First-principles data

With DFT (r2SCAN), we obtain for an O atom (bonded to 3 In and 1 Zn; 3.14 Å from the defect) at an O vacancy holding two H (charge +2; as one H on metal and a hydroxyl; the missing O was bonded to 1 In and 2 Ga; nearest metals Ga at 1.7 Å, In at 2.2 Å, Ga at 2.5 Å, Zn at 3.0 Å and Ga at 3.5 Å) in low-density a-InGaZnO₄ model with ρ = 5.53 g·cm⁻³ (remark: not checked against measurements; a learned potential made the glass; without the cell's charged background, about 0.2 eV higher per unit of positive charge; with the core hole its sign may differ) an initial-state O 1s binding-energy shift (relative to its element's mean in the defect-free film) of 0.03 eV and an initial-state O 1s binding-energy shift (relative to the same atom without the defect) of 0.26 eV.